With r2SCAN+SOC, we obtain for the (110) surface of LaAsP in P21/c (10.1 Å film) (remark: doubtful: it includes the strain energy of another functional's geometry) a surface energy of 1.06 J/m².
With DFT-r2SCAN, we obtain for the molybdenum cobalt nickel silicide Mo2CoNi2Si4 in No. 44 a bulk modulus of 190 GPa.
With DFT-r2SCAN, we obtain for Al6Sc6SiN11 in No. 8 a theoretical gap between filled and empty levels of 0.000 eV.
With DFT-HSE06, we obtain for Mg2Ir5B2Ge in P4/mbm a density of states within about 0.4 eV of the Fermi level of 0.112 states/eV per atom.
Calculations on Pt substituting for Ti (12-fold site) in Ti5Te4 in I4/m (1 in 15) with DFT-r2SCAN yield a substitution energy of -0.08 eV.
Calculations on Mn substituting for Pb in PbO2 in Pnma (1 in 8) with DFT-HSE06 (remark: doubtful: it includes the strain energy of another functional's geometry) yield a substitution energy of -1.93 eV.
Calculations on silver on the gold site (Ag_Au) in AuGeAs2 in No. 122 (1 in 8) with PBEsol+D3(BJ) (remark: doubtful: it includes the strain energy of another functional's geometry) yield a substitution energy of 0.29 eV.
With DFT-HSE06, we obtain for the (010) surface of NbWMo2 in Immm (9.0 Å film) a density of states within about 0.2 eV of the Fermi level of 0.562 states/eV per atom.